First-principles data

Q: What does B3LYP-D4/C-PCM with no outer waters give for the aqueous species TeCl5⁻ (distorted square-based pyramid, 2S+1 = 1)?
A: The shortest bond length from Te to Cl is 2.388 Å and the longest bond length from Te to Cl is 2.561 Å.